compound & symmetry & system & theory & remark & result \\
\hline
YPt & P6₃/mmc & - & r²SCAN & - & min. optical phonon freq. at Γ (imag. as negative) 104.2 cm⁻¹ \\
AlPtS2 & R-3m & - & AM05 & - & volume 17.5 A^3/atom \\
CuC₂NH₂I & P-1 & - & rVV10 & - & bulk modulus K 19 GPa \\
Ag₂HgCl₂Br₂ & C2 & - & HSE & - & calculated min. direct gap 2.653 eV \\
CaLiLuIn & F-43m & - & HSE12s+SOC & - & density of states within about 0.2 eV of the Fermi energy 0.511 states/eV per atom; ⟨vF⟩ 4.783 10⁵ m/s; Voigt–Reuss–Hill shear modulus 30.01 GPa; Young's modulus (Voigt–Reuss–Hill average) 71.88 GPa; C11 65.15 GPa; C12 26.89 GPa \\
Lu₂Al₂GaN₅ & R-3m & -3.6% uniaxial strain parallel to [1-100] & PET-OMAD-S (machine-learned potential) & - & strain energy Es 17.80 meV atom⁻¹; uniaxial tensile stress (negative in compression) -14.98 GPa \\
Sr6AsN & C2/m & -1% uniaxial strain along [100] & CHGNet 0.3.0 (machine-learned potential) & - & volume 40.5 A^3/atom \\
NbWCr₂ & Fm-3m & - & r²SCAN & - & C44 75.51 GPa; ν (Hill average) 0.327; speed of sound (longitudinal, polycrystalline) 5.947 km/s; speed of sound (shear waves, polycrystal) 3.018 km/s; Debye temperature derived from elastic moduli 416.9 K \\
GaAlN2 & P4/mmm & +1% biaxial strain in the (100) plane & r²SCAN & - & strain energy Es 3.412 meV atom⁻¹; mean in-plane stress σ∥ (positive = tensile) 6.254 GPa \\
MgLa3Y2 & P4/mmm & - & GGA-PBEsol & - & in-plane ρλ product 13.03 10⁻¹⁶ Ω m²; ρλ along the c-axis 23.77 10⁻¹⁶ Ω m²; ν (Hill average) 0.298; speed of sound (longitudinal, polycrystalline) 3.205 km/s; speed of sound (shear waves, polycrystal) 1.720 km/s; Debye temperature derived from elastic moduli 180.3 K \\
CaNiMnGe₂ & I-4m2 & - & DFT-LDA & doubtful: the cells may be in different spin or electronic states, so their differences needn't come from the stated change & maximum spin magnetic moment on a single atom 0.979 Bohr magnetons \\
NbMoS₄ & Pm & - & rVV10 & - & volume 19.1 A^3/atom \\
ordered CdIn₁.₅Al₀.₅O₄ & R-3m & - & PET-OMAD-S (machine-learned potential) & - & C44 43.97 GPa; ν (Hill average) 0.369; speed of sound (longitudinal, polycrystalline) 5.450 km/s; speed of sound (shear waves, polycrystal) 2.483 km/s; Debye temperature derived from elastic moduli 354.4 K \\
ordered Mg₀.₂₅Cd₀.₂₅Hg₀.₅Te & Cm & - & MACE-MPA-0 (machine-learned potential) & - & min. optical phonon freq. at Γ (imag. as negative) 25.05 cm⁻¹ \\
MgCdO2 & R3m & - & PET-MAD-S 1.6 (machine-learned potential) & - & Debye temperature derived from elastic moduli 340.7 K \\
Y₂MnNi₃Ge₄ & C222 & - & GGA-PBEsol & - & density of states within about 0.4 eV of the Fermi energy 0.655 states/eV per atom; Voigt–Reuss–Hill shear modulus 67.03 GPa; Young's modulus (Voigt–Reuss–Hill average) 172.5 GPa; highest zone-center phonon frequency of the computed cell 328.1 cm⁻¹; mixing energy relative to YMn₂Ge₂ and YNi₂Ge₂ in the I4/mmm structure 17.96 meV atom⁻¹; ν (Hill average) 0.287 \\
CsInW₂O₈ & P-3m1 & - & PBE0 & - & calculated min. direct gap 7.145 eV \\
Zr₂MgIn & Pmmm & cell parameters taken from Zr₂ZnIn & r²SCAN & - & electrical resistivity at 300 K 26.5 uOhm cm \\
ordered Mg₀.₅Zn₀.₅GeAs₂ & I-4 & - & TM & - & reciprocal of the direction-averaged inverse hole effective mass 0.132 m_0 \\
Ag₂CdSiS₂Se₂ & Fmm2 & - & DFT-LDA & without LO-TO splitting & highest-frequency Γ mode without LO–TO splitting 474 cm⁻¹ \\
PdAuZn & I4mm & under biaxial strain of +2.25% in the (001) plane, other dimensions fixed & HSE & without LO-TO splitting & highest-frequency Γ mode without LO–TO splitting 163 cm⁻¹ \\
InAlSe₃ & R32 & - & HSE & - & calculated min. direct gap 1.136 eV \\
Zn₃Pt₆CoNi₂ & C2/m & - & DFT-LDA & - & density of states within about 0.4 eV of the Fermi energy 0.883 states/eV per atom; spin polarisation in the vicinity of the Fermi level -27.45 %; maximum spin magnetic moment on a single atom 1.689 Bohr magnetons \\
Y3Cu2 & Cmmm & - & GGA-PBEsol & - & min. optical phonon freq. at Γ (imag. as negative) 86.04 cm⁻¹ \\